Formula & Space group & Theory & Result \\
\hline
Y2Rh2Ir3B4 & Fmmm & DFT (r2SCAN) & yttrium 4d occupation number per atom 1.9; occupied Y 4d band centre relative to E$_F$ -3.42 eV; rhodium 4d occupation number per atom 8.1; occupied Rh 4d band centre relative to E$_F$ -4.31 eV; iridium 5d occupation number per atom 7.8; occupied Ir 5d band centre relative to E$_F$ -4.06 eV \\
La$_5$Si$_2$As & No. 140 & DFT (r2SCAN) & elastic stiffness constant C$_{11}$ 116 GPa; elastic stiffness constant C$_{12}$ 34.2 GPa; elastic stiffness constant C$_{13}$ 35.3 GPa; elastic stiffness constant C$_{33}$ 66.9 GPa; elastic stiffness constant C$_{44}$ 23.2 GPa; elastic stiffness constant C$_{66}$ 28.8 GPa \\
C12H18AgN5O3S & Pmn21, orthorhombic & r²SCAN+rVV10 & nitrogen 2p occupation number per atom 3.4; nitrogen 2p band centre (filled states only, valence band top at zero) -4.81 eV; hydrogen 1s occupation number per atom 0.6; hydrogen 1s band centre (filled states only, valence band top at zero) -6.22 eV; sulfur 3p occupation number per atom 1.5; sulfur 3p band centre (filled states only, valence band top at zero) -7.42 eV \\
CaScMgIn & No. 216 & DFT (r2SCAN) & bare conduction-electron plasma energy E$_p$ 2.71 eV; lowest bulk plasmon energy 11.50 eV; plasmonic quality factor −ε$_1$/ε$_2$ at 633 nm 0.23; solar absorptance α$_s$ (opaque) 44 %; VLT (10 nm film) 33 %; absorptive part ε$_2$ of the interband dielectric function averaged from 800 to 2500 nm 38 \\
potassium pentadecaphosphide & No. 2 & r²SCAN+rVV10 & effective electron mass at 20° to the [1−10] direction 0.61 mₑ; effective electron mass at 20° to the [111] direction 1.3 mₑ; effective electron mass at 15° to the [11−1] direction 1.9 mₑ \\
Rh$_2$InSn & No. 139 & DFT (r2SCAN) & reflectance (λ = 450 nm) 50 %; reflectance (λ = 550 nm) 50 %; reflectance (λ = 633 nm) 48 %; reflectance (λ = 650 nm) 48 % \\
Rb2SbB3O8 & P21/c & DFT (r2SCAN) & boron 2p occupation number per atom 1.1; boron 2p band centre (filled states only, valence band top at zero) -4.68 eV; oxygen 2p occupation number per atom 5.0; oxygen 2p band centre (filled states only, valence band top at zero) -2.59 eV \\
NaZnP & No. 129 & DFT (r2SCAN) & first-order pressure coefficient of the electronic gap 24.4 meV/GPa; calculated volumetric deformation potential of the energy gap -1.20 eV; calculated dE_g^dir/d ln V -1.20 eV; bulk modulus (K) 48.9 GPa \\
Hf4IrAs & P4/mcc & DFT (r2SCAN) & bare conduction-electron plasma energy E$_p$ 2.80 eV; lowest bare plasma energy over all polarisations 2.12 eV; lowest bulk plasmon energy 16.33 eV; plasmonic quality factor −ε$_1$/ε$_2$ at 633 nm 0.07; solar absorptance α$_s$ (opaque) 44 %; VLT (10 nm film) 28 % \\
CrIr$_2$Zn & No. 123 & DFT (r2SCAN) & mean atomic volume 13.6 Å^3/atom \\
YZr$_2$Ag & No. 99 & DFT (r2SCAN) & slope of ln(magnetic moment) vs. ln(volume) 1.21; bulk modulus (K) 79.2 GPa \\
Cs$_3$GeF$_7$ & No. 127 & DFT (r2SCAN) & E$_f$ -2.99 eV atom⁻¹ \\
TaNbVMo & No. 44 & DFT (r2SCAN) & Nb NQCC (absolute value) 19.1 MHz; frequency of the uppermost Nb NQR line 3.15 MHz; EFG tensor eigenvalue V$_{zz}$ for V -0.53 ×10²¹ V/m²; asymmetry parameter of the electric field gradient at V 0.84; V NQCC (absolute value) 0.661 MHz; frequency of the uppermost V NQR line 0.131 MHz \\
Ni$_{12}$InSb$_3$ & No. 123 & DFT (r2SCAN) & bare conduction-electron plasma energy E$_p$ 2.74 eV; lowest bare plasma energy over all polarisations 2.23 eV; lowest bulk plasmon energy 16.54 eV; plasmonic quality factor −ε$_1$/ε$_2$ at 633 nm 0.60; solar absorptance α$_s$ (opaque) 38 %; VLT (10 nm film) 28 % \\
Ti$_{12}$SnSb$_3$ & No. 47 & DFT (r2SCAN) & average Bader volume of Ti 14.3 Å^3; average Bader volume of Sn 28.5 Å^3; average Bader volume of Sb 29.0 Å^3 \\
BeGa$_2$Te$_4$ & No. 82 & hybrid DFT (HSE06) & calculated minimum direct band gap 1.89 eV; calculated E$_g$ (with SOC) 1.28 eV; calculated smallest same-k valence-to-conduction gap with SOC 1.57 eV \\
HfGa & No. 63 & DFT (r2SCAN) & bulk modulus B 133 GPa \\
Na$_2$TlNbSe$_4$ & No. 42 & r²SCAN+rVV10 shifted to the HSE06 gap & calculated absorption onset energy minus bandgap 0.05 eV; direct absorption onset at α = 10 μm⁻¹ 2.42 eV; α$_{direct}$ at λ = 589 nm 0.00 per μm; limiting efficiency of a 0.5-micrometre-thick solar cell based on the direct absorption spectrum 17.8 % \\
CsNaHfF$_6$ & No. 163 & DFT (r2SCAN) & energy separation ΔE to the next valence band 0.00 eV \\
ThOsSi$_3$ & No. 107 & DFT (r2SCAN) & interband contribution to ε$_2$ at 3 eV 18; interband contribution to ε$_2$ at 5 eV 14 \\
Li$_3$Co$_4$O$_8$ & No. 166 & r²SCAN+U shifted to the HSE06 gap & zero-frequency electronic refractive index 2.36; high-frequency dielectric constant 5.58; index of refraction n for 589 nm light 2.52; optical anisotropy Δn in the long-wavelength limit 0.310; birefringence Δn at 589 nm 0.368; ν$_d$ 9.4 \\
Sc$_2$Cu$_2$Ga & No. 71 & DFT (r2SCAN) & bare conduction-electron plasma energy E$_p$ 4.09 eV; lowest bare plasma energy over all polarisations 3.74 eV; lowest bulk plasmon energy 13.78 eV; plasmonic quality factor −ε$_1$/ε$_2$ at 633 nm 0.64; solar absorptance α$_s$ (opaque) 39 %; VLT (10 nm film) 38 % \\
FeTiF$_6$ & No. 2 & r²SCAN+U & bulk modulus B 16 GPa \\
RbBe$_2$F$_5$ & No. 5 & DFT (r2SCAN) & first-order pressure coefficient of the electronic gap 247 meV/GPa; calculated volumetric deformation potential of the energy gap -4.56 eV; calculated dE_g^dir/d ln V -4.51 eV; bulk modulus (K) 18.5 GPa \\
NbNi$_3$Se$_4$ & No. 215 & DFT (r2SCAN) & elastic stiffness constant C$_{11}$ 86.3 GPa; elastic stiffness constant C$_{12}$ 23.1 GPa; elastic stiffness constant C$_{44}$ 14.1 GPa \\
Al5O8 & P63mc & DFT (r2SCAN) & E$_f$ -3.07 eV atom⁻¹ \\
C$_{12}$H$_{12}$Fe$_2$O$_8$S$_2$ & No. 2 & r²SCAN+rVV10 & E$_f$ -0.45 eV atom⁻¹ \\
HgVF$_6$ & No. 148 & DFT (r2SCAN) & in-plane electron effective mass m*$_{ab}$ 4.6 mₑ; conduction-band effective mass along c 5.4 mₑ \\
LiSr$_2$Pd$_4$As$_3$ & No. 115 & DFT (r2SCAN) & distance between the nearest palladium and arsenic atoms 2.47 Å; distance between the nearest lithium and palladium atoms 2.53 Å; distance between the nearest strontium and arsenic atoms 3.30 Å \\
TlYCl$_4$ & No. 15 & r²SCAN+rVV10 shifted to the HSE06 gap & zero-frequency electronic refractive index 1.84; high-frequency dielectric constant 3.38; index of refraction n for 589 nm light 1.88; optical anisotropy Δn in the long-wavelength limit 0.027; birefringence Δn at 589 nm 0.031; ν$_d$ 29 \\
Bi4O4Se3 & Amm2 & DFT (r2SCAN) & average Bader volume of Bi 19.6 Å^3; average Bader volume of O 13.6 Å^3; average Bader volume of Se 28.5 Å^3 \\
C$_2$H$_6$P$_2$S$_6$ & No. 14 & r²SCAN+rVV10 shifted to the HSE06 gap & direct absorption onset at α = 1 μm⁻¹ 3.22 eV; calculated absorption onset energy minus bandgap 0.23 eV; direct absorption onset at α = 10 μm⁻¹ 3.40 eV; α$_{direct}$ at λ = 589 nm 0.00 per μm; limiting efficiency of a 0.5-micrometre-thick solar cell based on the direct absorption spectrum 2.6 % \\